Simulation summary

When HfNb5C3N3 (space group P3m1) is calculated with PBEsol, the density of electronic states g(E) within roughly 0.4 eV on either side of the Fermi level is 0.334 states/eV per atom, the arithmetic mean of the Voigt and Reuss shear moduli is 180.8 GPa, the polycrystalline Young's modulus (Hill) is 453.9 GPa, the elastic stiffness c11 is 569.8 GPa, the elastic stiffness c12 is 179.1 GPa and the elastic stiffness c13 is 170.1 GPa.